Computed values

MnPd6Cu5 (space group Cmmm); r²SCAN; resistivity × MFP, worst axis: 15.0 ×10⁻¹⁶ Ω m²